Simulation summary

## CH3CH2OH* dissociation to CH2CH2OH* + H* at the (0001) surface of ruthenium
r²SCAN+rVV10//rev-vdW-DF2 results
remark: the same calculation in rev-vdW-DF2 missed its lab check
activation barrier relative to the adsorbed reactant: 0.56 eV
energy of the activated complex relative to the reactant in the gas phase: -0.45 eV

## Cl atom transfer from adsorbed SiHCl3 to the Si-terminated NiSi2(111) surface, leaving SiHCl2*
r²SCAN+rVV10//rev-vdW-DF2 results
remark: the same calculation in rev-vdW-DF2 missed its lab check
activation barrier relative to the adsorbed reactant: 0.64 eV
energy of the activated complex relative to the reactant in the gas phase: 0.23 eV

## reaction MoCp(CO)2(NO)* → MoCp(CO)(NO)* + CO* on Mo(111)
optB88-vdW//rev-vdW-DF2 results
remark: the same calculation in rev-vdW-DF2 missed its lab check; it probably has a faster way to split
activation barrier relative to the adsorbed reactant: 0.12 eV
energy of the activated complex relative to the reactant in the gas phase: -5.20 eV

## the reaction Mo(NH)F* → Mo(HF)N* on Mo/N-terminated β-Mo2N(001)
optB88-vdW//rev-vdW-DF2 results
remark: the same calculation in rev-vdW-DF2 missed its lab check; the barrier may be far too high, as the path may not begin at the reactant's lowest pose
activation barrier relative to the adsorbed reactant: 2.47 eV